orthorhombic SnCdAsP [I2$_1$2$_1$2$_1$], Sb substituting for Sn; DD-RSH-CAM; (+/0) donor level above the valence band 0.78 eV; donor ionization energy (+/0) 0.00 eV
tetragonal copper silicide Cu$_3$Si (001) [I4/mmm], top layer CuSi, then 2 Cu; r2SCAN meta-GGA; WF 4.78 eV
orthorhombic titanium tin oxide TiSn$_7$O$_{16}$ (110) [Immm], top layer 4 O, then TiSn$_3$, from the bulk band edges; HSE06 hybrid DFT; E$_{vac}$ − E$_{VBM}$ 9.05 eV
orthorhombic cobalt germanide CoGe$_2$ (110) [Cmce], top layer Ge, then Co; r2SCAN meta-GGA; surface energy 1.34 J/m2
zinc-blende GaAs [F$\bar{4}$3m], O–Se complex ($\mathrm{O_{As}}$–$\mathrm{Se_{As}}$); HSE06 hybrid DFT (remark: the host may rearrange around O_As–Se_As(0); shallow levels aren't counted); lowest stable q 0 e
monoclinic Bi$_2$Te$_2$O$_7$ (11$\bar{1}$) [C2/m], top layer BiO$_2$, then Te; r2SCAN meta-GGA; outward displacement of the outermost Bi atoms relative to the slab centre 0.01 Å
HgPSe2S [P-1]; r2SCAN+rVV10; formation energy -0.23 eV atom⁻¹
orthorhombic zinc palladium platinum oxide ZnPdPt$_2$O$_6$ (021) [Cmmm], top layer 2 O, then O; r2SCAN meta-GGA; outward displacement of the outermost O atoms relative to the slab centre 0.05 Å
trigonal thallium vanadium oxide Tl$_4$V$_2$O$_7$ (10$\bar{1}$1) [P$\bar{3}$m1], top layer 2 O, then Tl, from the bulk band edges; HSE06 hybrid DFT; E$_{vac}$ − E$_{VBM}$ 5.99 eV
tetragonal copper magnesium aluminum selenide CuMg$_2$AlSe$_4$ [I$\bar{4}$2m], H interstitial defect, at the chemical potential limit most favorable to the defect; r2SCAN with HSE06 band edges; formation energy at the VBM for charge state +1 0.53 eV; formation energy at the VBM for charge state -1 3.30 eV
orthorhombic intermetallic ScZrCo$_2$Al (101) [Imm2], top layer a half layer of Al, then Sc; r2SCAN meta-GGA; WF 3.49 eV
alpha-MgPd3 [I4/mmm], (001) surface, ending in MgPd over 2 Pd; r2SCAN meta-GGA; WF 4.38 eV
triclinic Ba$_3$Si$_2$B$_6$O$_{16}$ [P$\bar{1}$], Tm substituting for Ba, under growth conditions most conducive to the defect, on the 1a site at (0, 0, 0); r2SCAN with HSE06 band edges (remark: further charges may be stable); formation energy at the VBM for charge state +1 -3.18 eV
trigonal intermetallic Fe$_2$Ga$_3$ (11$\bar{2}$0) [P$\bar{3}$m1], top layer Fe$_2$Ga$_3$, then Fe$_2$Ga$_3$; r2SCAN meta-GGA; WF 4.62 eV
tetragonal NbLaNaKO$_5$ [P4/nmm], missing K atom; r2SCAN with HSE06 band edges (remark: further charges may be stable); acceptor ionization energy (0/-) 1.25 eV; (0/-) acceptor level below the conduction band 3.82 eV
cubic Sc2O3 [Ia-3], Al on Sc's site next to Mg on Sc's site; r2SCAN meta-GGA; acceptor ionization energy (0/-) 0.33 eV
trigonal gallium aluminum oxide Ga$_2$Al$_4$O$_9$ [P$\bar{3}$c1]; r2SCAN meta-GGA; formation energy -2.89 eV atom⁻¹
Cu2SiSe3 [Cc], Pm on Cu's site, site 4a at 0 0.09 0; r2SCAN with HSE06 band edges (remark: further charges may be stable); zero-phonon transition energy for electron capture by the q = +1 defect 0.76 eV; structural relaxation energy after a defect of charge +1 captures an electron 0.80 eV
wurtzite ZnO, Cu–S complex ($\mathrm{Cu_{Zn}}$–$\mathrm{S_{O}}$); PBE0 (remark: Cu_Zn–S_O(+4) may not be converged; Cu_Zn–S_O can rearrange into a lower defect); (4+/2+) transition level above the valence band 0.59 eV
orthorhombic platinum silicide Pt$_3$Si [Pnma], Fe in dilute solid solution; r2SCAN meta-GGA (remark: it replaces Si; with a chemical potential of -2.41 eV for the replaced atom); enthalpy of dissolution of the solute from its elemental form -0.81 eV
tetragonal ZnGdAsO (102) [P4/nmm], top layer ZnO, then As; r2SCAN meta-GGA; calculated band gap at the surface 1.03 eV
hexagonal aluminum rhodium oxide AlRhO$_3$ (10$\bar{1}$0) [P6$_3$/mmc], top layer AlO$_2$, then Rh$_2$O$_2$; r2SCAN meta-GGA; outward displacement of the outermost Al atoms relative to the slab centre -0.23 Å; outward displacement of the outermost O atoms relative to the slab centre 0.04 Å
(Y$_x$Lu$_{1-x}$)$_2$O$_3$ (x = 0.375) [Ia$\bar{3}$], random substitutional alloy; r2SCAN meta-GGA; enthalpy of mixing 2.7 meV atom⁻¹; interaction parameter Ω 0.029 eV per shared site; mass per unit volume 7.76 g/cc; volume expansion relative to Vegard's rule 0.0 %
4H-SiC [P6$_3$mc], Al–Mg complex ($\mathrm{Al_{Si}}$–$\mathrm{Mg_{Si}}$); r2SCAN meta-GGA; lowest obtained energy ΔE$_{min}$ at 4.36 Å defect spacing and charge -3, measured from the closest-pair configuration -0.38 eV